Simulation summary

Formula  Space group  Case  Method  Remark  Result
C2 Ga1 Mo2 Ti1  P63/mmc  -  vdW-DF3-opt1  -  formation energy from the elements -0.54 eV/atom
pyrite-type CdO2  -  under biaxial strain of -3.6% in the (110) plane  GGA-PBEsol  -  average volume per atom 12.0 Å^3/atom
Bi4 Ge1 Te7  P-3m1  under biaxial strain of -1% in the (0001) plane  r2SCAN+rVV10  -  lowest zone-center optical phonon frequency (negative if imaginary) 13.15 1/cm
Cd5 S1 Se5 Zn1  R3  under biaxial strain of +0.5% in the (0001) plane  r²SCAN  -  computed E_g 1.28 eV
Cu2HgPbS4  I-42m  at 4 GPa  SevenNet-0 (machine-learned potential)  -  lowest zone-center optical phonon frequency (negative if imaginary) 33.84 1/cm
Ge1 Pd5  R32  at the lattice parameters of Pd5Sn  HSE  -  electronic density of states near the Fermi level (within about 0.2 eV) 0.505 states/eV per atom
Al1 In2 N5 Y2  R-3m  -  GGA-PBEsol  -  average volume per atom 12.4 Å^3/atom
C4 Si2 Ti1 W1  P3m1  -  r²SCAN  -  formation energy from the elements -0.06 eV/atom
Pb2Sn2Se2TeS  Pmm2  -  vdW-DF2  -  average volume per atom 33.7 Å^3/atom
Cl2 Cs2 I2 Mg1  I4/mmm  -  BLYP+D3(BJ)  -  average volume per atom 36.3 Å^3/atom
Ca1 Sc1 Zn4  F-43m  -  PET-OMat-S (machine-learned potential)  -  average volume per atom 18.5 Å^3/atom
As1 Cs1 Mg1  P4/nmm  -  optB88-vdW  -  average volume per atom 30.8 Å^3/atom
CdI2-type HfTe2  -  1.5 GPa  rVV10  -  lowest zone-center optical phonon frequency (negative if imaginary) 91.45 1/cm
rhombohedral Al4C3  -  -  PBEsol on HSE06 bands with spin–orbit coupling  -  one-third of the trace of the electron mobility tensor at 300 K 266.2 cm²/(V s); electron mobility perpendicular to the c axis at 300 K 333.6 cm²/(V s); μ_e along c at 300 K 131.4 cm²/(V s); electron mobility parallel to the applied stress at 300 K 333.6 cm²/(V s); average μ_e perpendicular to the stress direction at T = 300 K 232.5 cm²/(V s); isotropically averaged hole mobility (T = 300 K) 23.79 cm²/(V s)
Y2C electride  R-3m  -  optB88-vdW  -  electronic density of states near the Fermi level (within about 0.2 eV) 0.915 states/eV per atom; average v_F 2.178 10⁵ m/s
Ga1 In1 Pt2  P4/mmm  -  optPBE-vdW  -  lowest zone-center optical phonon frequency (negative if imaginary) 33.89 1/cm
YNiCuZn  R3m  -  r²SCAN  without LO-TO splitting  maximum zone-center phonon frequency (no LO-TO splitting) 244 1/cm
Hf3 N4 V1  Pmm2  -  PET-OMAD-S (machine-learned potential)  -  lowest zone-center optical phonon frequency (negative if imaginary) 125.9 1/cm
As4 Ba2 Mg2 Sr1  C2/m  -  M06-SX  -  computed E_g 0.60 eV
Ga1 Rh7  Fm-3m  at the lattice parameters of Co7Ga  MS-B86bl  doubtful  electronic density of states near the Fermi level (within about 0.2 eV) 0.783 states/eV per atom
Mg2La2Pd  I4/mmm  +1.5% biaxial strain in the (001) plane  r2SCAN+SOC  -  E_strain 2.382 meV atom⁻¹; mean in-plane normal stress in the tension-positive convention 0.922 GPa
Ga1 La1 Ni2  P63/mmc  -  PET-OMat-S (machine-learned potential)  -  formation energy from the elements -0.52 eV/atom
Bi1 Ga1 O4  Cmmm  -  SevenNet-l3i5 (machine-learned potential)  -  bulk elastic modulus 139 GPa
As1 Au1 K1 Rb1  P21/m  -  r2SCAN+D3(BJ)-ATM  -  average volume per atom 30.3 Å^3/atom